Crystal & System & Functional & Remark & Result \\
\hline
pristine W(110) & reaction [I]* + MoCl5 → Cl* + [I]MoCl4* at a full inhibitor layer of iodoethane (bound by EtI → C2H4* + I* + ½ H2; 2.7 per nm²), 1.48 nm² supercell, gas pressure 10 Pa & transition-state theory on optB88-vdW//r²SCAN+rVV10 & not checked against measurements; the adsorbed precursor is ionized, so this holds only at about one per cell; the product can fall back, so it assumes a further step that takes 1 s; with estimated vibrations & log10 of the net turnover frequency in s⁻¹ at 250 °C, neglecting competing reactions -4.4; log10 of the net turnover frequency in s⁻¹ at 400 °C, neglecting competing reactions -5.9; log10 of the net turnover frequency in s⁻¹ at 550 °C, neglecting competing reactions -7.5 \\
pristine Ru(0001) & reaction Ru(EtCp)2 → C14H17Ru* + H* (by C-H scission; Ru(EtCp)2 = bis(ethylcyclopentadienyl)ruthenium) at a full inhibitor layer of benzaldehyde (bound by benzaldehyde → C7H5O* + ½ H2; 2.5 per nm²), less one molecule per cell,, 1.57 nm² supercell, gas pressure 10 Pa & transition-state theory on optB88-vdW//r²SCAN+rVV10 & not checked against measurements; assumes that the H is carried off; with estimated vibrations & log10 of the net turnover frequency in s⁻¹ at 150 °C, neglecting competing reactions 4.2; log10 of the net turnover frequency in s⁻¹ at 250 °C, neglecting competing reactions 4.0; log10 of the net turnover frequency in s⁻¹ at 350 °C, neglecting competing reactions 3.5 \\
pristine Cu(111) & reaction Hf(OtBu)4 → Hf(OtBu)3* + OtBu* (Hf(OtBu)4 = tetrakis(tert-butoxo)hafnium) at a full inhibitor layer of 3-hexyne (bound by hexyne → C6H9* + ½ H2; 2.7 per nm²), 1.48 nm² supercell, gas pressure 10 Pa & transition-state theory on optB88-vdW//r²SCAN+rVV10 & not checked against measurements; a higher saddle may lie on the way; an unconfirmed saddle; the product can fall back, so it assumes a further step that takes 1 s; with estimated vibrations & log10 of the net turnover frequency in s⁻¹ at 150 °C, neglecting competing reactions -45.6; log10 of the net turnover frequency in s⁻¹ at 250 °C, neglecting competing reactions -39.9; log10 of the net turnover frequency in s⁻¹ at 350 °C, neglecting competing reactions -36.0 \\
bare TiSi$_2$(001) in the C54 phase & reaction H2 → H* + H*, 1.57 nm² supercell, gas pressure 10 Pa & transition-state theory on rev-vdW-DF2//r²SCAN+rVV10 & r2SCAN+rVV10 missed its lab check on barriers; assumes that the H is carried off; the slab has a lower form & log10 of the net turnover frequency in s⁻¹ at 150 °C, neglecting competing reactions 2.8; log10 of the net turnover frequency in s⁻¹ at 250 °C, neglecting competing reactions 2.8; log10 of the net turnover frequency in s⁻¹ at 350 °C, neglecting competing reactions 2.8; log10 of the net turnover frequency in s⁻¹ at 450 °C, neglecting competing reactions 2.8 \\
OH-terminated amorphous SiO$_2$ (4.1 OH nm⁻²) & reaction MoF6 → MoF5* + F* at a full inhibitor layer of acetic acid (bound by AcOH + OH* → C2H3O2* + H2O; 3.4 per nm²), less one molecule per cell,, 1.45 nm² supercell, gas pressure 10 Pa & transition-state theory on rev-vdW-DF2//r²SCAN+rVV10 & not checked against measurements; an unconfirmed saddle; one patch of a glass that a learned potential made; the product can fall back, so it assumes a further step that takes 1 s; the slab has a lower form; with estimated vibrations & log10 of the net turnover frequency in s⁻¹ at 250 °C, neglecting competing reactions -14.1; log10 of the net turnover frequency in s⁻¹ at 400 °C, neglecting competing reactions -13.9; log10 of the net turnover frequency in s⁻¹ at 550 °C, neglecting competing reactions -13.7 \\
OH-terminated amorphous TiO$_2$ (4.1 OH nm⁻²) & reaction O-[C3H9Si]* + MoO2Cl2 → O-MoOCl2(O[C3H9Si])* at a full inhibitor layer of (dimethylamino)trimethylsilane (bound by SiMe3(NMe2) + H* → SiC3H9* + C2H7N; 3.4 per nm²), 1.46 nm² supercell, gas pressure 10 Pa & transition-state theory on rev-vdW-DF2//r²SCAN+rVV10 & not checked against measurements; one patch of a glass that a learned potential made; the product can fall back, so it assumes a further step that takes 1 s; with estimated vibrations & log10 of the net turnover frequency in s⁻¹ at 250 °C, neglecting competing reactions -10.8; log10 of the net turnover frequency in s⁻¹ at 400 °C, neglecting competing reactions -11.3; log10 of the net turnover frequency in s⁻¹ at 550 °C, neglecting competing reactions -11.8 \\
AlN(0001) with 0.75 ML NH$_2$ + 0.25 ML NH$_3$ on the surface Al atoms & reaction N-H* + SiMe3(NMe2) → N-SiMe3* + HNMe2 (SiMe3(NMe2) = (dimethylamino)trimethylsilane), 1.00 nm² supercell, gas pressure 10 Pa & transition-state theory on rev-vdW-DF2//r²SCAN+rVV10 & this method missed its lab check on sticking probabilities; a lower path may exist; the polar slab has an unscreened field & log10 of the net turnover frequency in s⁻¹ at 150 °C, neglecting competing reactions -29.5; log10 of the net turnover frequency in s⁻¹ at 250 °C, neglecting competing reactions -24.5; log10 of the net turnover frequency in s⁻¹ at 350 °C, neglecting competing reactions -21.1; log10 of the net turnover frequency in s⁻¹ at 450 °C, neglecting competing reactions -18.6 \\
Si(100)-(2×1), with one H on each dimer atom & reaction Si-H* + Ru(EtCp)2 → Si-Ru(EtCp)* + EtCpH (Ru(EtCp)2 = bis(ethylcyclopentadienyl)ruthenium) at a full inhibitor layer of butylphosphonic acid (bound by BuPO3H2 + H* → PC4H10O3* + H2; 5.1 per nm²), 1.18 nm² cell, gas at 10 Pa & transition-state theory on HSE06-D3(BJ)//r²SCAN+rVV10 & not checked against measurements; a surface atom is drawn up, over an unknown barrier; from a constrained structure, not a true saddle; its electronic state is in doubt; other bonds change too; the final products' energy is unknown; with estimated vibrations & log10 of the net turnover frequency in s⁻¹ at 150 °C, neglecting competing reactions -76.1; log10 of the net turnover frequency in s⁻¹ at 250 °C, neglecting competing reactions -62.1; log10 of the net turnover frequency in s⁻¹ at 350 °C, neglecting competing reactions -52.6 \\
amorphous Si3N4 with 4.3 NH2 and 4.3 NH per nm² & reaction N-H* + MoCl5 → N-MoCl4* + HCl at a full inhibitor layer of pivalic acid (bound by tBuCOOH + NH2* → C5H9O2* + NH3; 3.4 per nm²), less one molecule per cell,, 1.16 nm² cell, gas at 10 Pa & transition-state theory on optB88-vdW//r²SCAN+rVV10 & not checked against measurements; from a constrained structure, not a true saddle; its edge-sharing tetrahedra may be unusually reactive; one patch of a glass that a learned potential made; the slab has a lower form; the true top may be higher; with estimated vibrations & log10 of the net turnover frequency in s⁻¹ at 250 °C, neglecting competing reactions 3.5; log10 of the net turnover frequency in s⁻¹ at 400 °C, neglecting competing reactions 3.1; log10 of the net turnover frequency in s⁻¹ at 550 °C, neglecting competing reactions 2.7 \\
OH-terminated amorphous HfO$_2$ (6.7 OH nm⁻²) & reaction C4H10N* + H* → BuNH2 at a full inhibitor layer of butylamine (bound by BuNH2 + OH* → C4H10N* + H2O; 4.2 per nm²), supercell area of 1.19 nm² & transition-state theory on rev-vdW-DF2//r²SCAN+rVV10 & r2SCAN+rVV10 missed its lab check on layers' densities and losses; one patch of a glass that a learned potential made & log10 of the net turnover frequency in s⁻¹ at 150 °C, neglecting competing reactions 5.8; log10 of the net turnover frequency in s⁻¹ at 250 °C, neglecting competing reactions 7.1; log10 of the net turnover frequency in s⁻¹ at 350 °C, neglecting competing reactions 7.9; log10 of the net turnover frequency in s⁻¹ at 450 °C, neglecting competing reactions 8.6 \\
m-ZrO$_2$($\bar{1}$11) hydroxylated with 4.5 bridging OH nm⁻² & reaction C5H7O2* + H* → Hacac at a full inhibitor layer of acetylacetone (enol) (bound by Hacac + OH* → C5H7O2* + H2O; 3.0 per nm²), supercell area of 1.33 nm² & transition-state theory on optB88-vdW//r²SCAN+rVV10 & r2SCAN+rVV10 missed its lab check on layers' densities and losses; a higher saddle may lie on the way; from a constrained structure, not a true saddle; the loss may only thin the layer; with estimated vibrations & log10 of the net turnover frequency in s⁻¹ at 150 °C, neglecting competing reactions -18.6; log10 of the net turnover frequency in s⁻¹ at 250 °C, neglecting competing reactions -12.5; log10 of the net turnover frequency in s⁻¹ at 350 °C, neglecting competing reactions -8.3; log10 of the net turnover frequency in s⁻¹ at 450 °C, neglecting competing reactions -5.3 \\
OH-terminated amorphous Al$_2$O$_3$ (7.2 OH nm⁻²) & reaction Mo(CO)6 → Mo(CO)5* + CO at a full inhibitor layer of pivalic acid (bound by tBuCOOH + OH* → C5H9O2* + H2O; 3.6 per nm²), 1.11 nm² supercell, gas pressure 10 Pa & transition-state theory on rev-vdW-DF2//r²SCAN+rVV10 & not checked against measurements; from a constrained structure, not a true saddle; one patch of a glass that a learned potential made; the final products' energy is unknown; the slab has a lower form; with estimated vibrations & log10 of the net turnover frequency in s⁻¹ at 150 °C, neglecting competing reactions -71.2; log10 of the net turnover frequency in s⁻¹ at 250 °C, neglecting competing reactions -57.6; log10 of the net turnover frequency in s⁻¹ at 350 °C, neglecting competing reactions -48.4 \\
bare Mo(110) & reaction Mo(MeCp)(CO)2(NO) → O* + C8H7MoNO2* (Mo(MeCp)(CO)2(NO) = dicarbonyl(methylcyclopentadienyl)(nitrosyl)molybdenum) at a full inhibitor layer of butanethiol (bound by BuSH → C4H9S* + ½ H2; 5.9 per nm²), less one molecule per cell,, 1.54 nm² cell, gas at 10 Pa & transition-state theory on rev-vdW-DF2//r²SCAN+rVV10 & not checked against measurements; from a constrained structure, not a true saddle; the inhibitors move aside, over an unknown barrier; the rate leaves out the wait in a deeper state, so may be far too fast; the top may be a constrained point on the way into the layer; with estimated vibrations & log10 of the net turnover frequency in s⁻¹ at 150 °C, neglecting competing reactions -12.6; log10 of the net turnover frequency in s⁻¹ at 250 °C, neglecting competing reactions -10.6; log10 of the net turnover frequency in s⁻¹ at 350 °C, neglecting competing reactions -9.2 \\
TiN (100), bare & reaction [C2H3O2]* + Ru(C6H6)(chd) → [C2H3O2]Ru(C6H6)* + chd (Ru(C6H6)(chd) = (benzene)(1,3-cyclohexadiene)ruthenium) at a full inhibitor layer of acetic acid (bound by AcOH → C2H3O2* + ½ H2; 5.6 per nm²), less one molecule per cell,, 1.78 nm² supercell, gas pressure 10 Pa & transition-state theory on r²SCAN+rVV10 & not checked against measurements; from a constrained structure, not a true saddle; its electronic state is in doubt; the final products' energy is unknown; with estimated vibrations & log10 of the net turnover frequency in s⁻¹ at 150 °C, neglecting competing reactions -39.6; log10 of the net turnover frequency in s⁻¹ at 250 °C, neglecting competing reactions -32.2; log10 of the net turnover frequency in s⁻¹ at 350 °C, neglecting competing reactions -27.2 \\
Cu2O(100) with 5.6 bridging OH per nm² (a model of copper's native oxide) & reaction SiMe2(NMe2)2 → SiMe2(NMe2)* + NMe2* (with further changes of bonds; SiMe2(NMe2)2 = bis(dimethylamino)dimethylsilane), 1.43 nm² cell, gas at 10 Pa & transition-state theory on optB88-vdW//r²SCAN+rVV10 & r2SCAN+rVV10 missed its lab check on sticking probabilities; other bonds change too; the saddle covers only part of the step; with estimated vibrations & log10 of the net turnover frequency in s⁻¹ at 150 °C, neglecting competing reactions -10.2; log10 of the net turnover frequency in s⁻¹ at 250 °C, neglecting competing reactions -8.8; log10 of the net turnover frequency in s⁻¹ at 350 °C, neglecting competing reactions -7.9; log10 of the net turnover frequency in s⁻¹ at 450 °C, neglecting competing reactions -7.2 \\
wurtzite CoO(0001) with 5.7 bridging OH per nm² (a model of cobalt's native oxide) & reaction OH* + BuSH → SBu* + H2O (BuSH = butanethiol), 1.40 nm² cell, gas at 10 Pa & transition-state theory on optB88-vdW//r²SCAN+rVV10 & r2SCAN+rVV10 missed its lab check on sticking probabilities; includes a rearrangement of the surface; this method nearly closes the oxide's gap & log10 of the net turnover frequency in s⁻¹ at 150 °C, neglecting competing reactions 4.4; log10 of the net turnover frequency in s⁻¹ at 250 °C, neglecting competing reactions 4.4; log10 of the net turnover frequency in s⁻¹ at 350 °C, neglecting competing reactions 4.3; log10 of the net turnover frequency in s⁻¹ at 450 °C, neglecting competing reactions 4.3 \\